Simulation summary

CuIn<sub>4</sub> (110) surface in Ccce, film thickness 8.2 Å | DFT-LDA | electronic DOS in a window of about ±0.2 eV centered on the Fermi energy: 0.478 states/eV per atom